{"compound": "orthorhombic CdHg2STe2", "space_group": "No. 44", "system": "Ga_Hg defect (next to 4 Te), 1/10 substitution", "method": "PET-OMat-S (machine-learned potential)", "ΔE_sub [eV]": -0.38}
{"compound": "tetragonal intermetallic RhPt2CuNi4", "space_group": "No. 139", "method": "MACE-MPA-0 (machine-learned potential)", "atomic volume [Å³/atom]": 12.8}
{"compound": "orthorhombic intermetallic Zr6Co6LiNi2", "space_group": "No. 71", "method": "SOGGA", "remark": "doubtful: it includes the strain energy of another functional's geometry", "formation energy from the elements [eV/atom]": -0.26}
{"compound": "orthorhombic Sc3CuZn2CdSi2", "space_group": "No. 38", "method": "SevenNet-l3i5 (machine-learned potential)", "shear modulus (VRH average) [GPa]": 34.02, "Hill-averaged Young's modulus [GPa]": 91.13, "Γ-point frequency of the computational cell's topmost phonon branch [cm-1]": 286.6, "mixing enthalpy with respect to P-62m Sc3CuZn3Si2 and P-62m Sc3CuCd3Si2 [meV per atom]": 3.112, "polycrystalline Poisson's ratio ν (Hill average)": 0.339, "longitudinal wave speed cL in a polycrystal [km s⁻¹]": 5.138}
{"compound": "CoRhAs2S2", "space_group": "P21", "method": "DSH", "median of the optical transition energies [eV]": 4.159}
{"compound": "Hf2MoSi2", "space_group": "P4/mbm", "system": "(101) surface, 11.4 Å film", "method": "TM", "work function Φ [eV]": 3.84}
{"compound": "orthorhombic gold copper gallium telluride (AuCu2GaTe4)", "space_group": "No. 38", "method": "HISS", "calculated bandgap [eV]": 0.00}
{"compound": "rhombohedral cerium lutetium gallium oxide (CeLuGa2O6)", "space_group": "No. 155", "method": "HSE06", "maximum spin magnetic moment on a single atom [μ_B]": 0.977}